At the RPBE on rescaled rev-vdW-DF2 geometries level, Cu in place of one Si atom 3.2 Å below the Si-terminated Mo3Si(110) surface (remark: the same calculation in rev-vdW-DF2 missed its lab check on pure metals) shows a reaction energy ΔE for host + Cu(s) → Cu-substituted host + Si(s) of 1.43 eV. According to r2SCAN+rVV10//rev-vdW-DF2, star-C4 adsorbed on Al-terminated θ-CuAl2(001) (star-C4: three bare carbon atoms around a fourth) (remark: the same calculation in rev-vdW-DF2 missed its lab check; the surface itself rearranges) has a formation energy referenced to gas-phase CH4 and H2 of 9.30 eV. According to B2GP-PLYP-D3(BJ)//ωB97X-D3(BJ), the gas-phase DEA reaction SiH2FI + e⁻ → SiHFI⁻ + H (remark: not checked against measurements) has a thermochemical reaction threshold ΔE(0 K) of 1.51 eV. At the LAK on r2SCAN geometries level, an O atom (bonded to 4 Zn; 3.09 Å from the defect) at an O vacancy holding one H (charge +1; as H on metal; the missing O was bonded to 2 In and 2 Zn; nearest metals In at 1.9 Å, Zn at 2.5 Å, In at 2.6 Å, Zn at 3.0 Å and Zn at 3.4 Å) in amorphous 1:1:2 indium-gallium-zinc oxide (remark: such values missed their lab check; a learned potential made the glass; the sign means little, as η is near 1) shows an electric quadrupole coupling constant C_Q of the O-17 nucleus of -2.34 MHz.